{"compound": "CdMgO3Zn", "space_group": "P3m1, no. 156", "system": "uniaxially strained by +4.5% along [0001]", "method": "PET-OMAD-S (machine-learned potential)", "frequency of the lowest Γ-point optical mode (negative values denote imaginary frequencies) [cm^-1]": 59.78}